Calculated properties

Crystal & System & Method & Remark & Defect level above the InAs VBM for a change of charge from 0 to +1 with atoms frozen in the initial-state geometry [eV] & E$_{relax}$ after vertical transition (0 → +1) [eV] & ΔQ between the relaxed geometries of charge states +1 and 0 [amu^½ Å] \\
\hline
an In dangling bond (backed by two As and one O) near the interface of HfO2 on In-terminated InAs(001) & 0.2 Å into the InAs from interface 1, the upper cation-terminated (001) face of InAs against HfO2 & HSE06 & one site in one model; one charge is only metastable; this method failed its lab check on Si and SiC; includes rebonding & 0.44 & 0.57 & 15.6 \\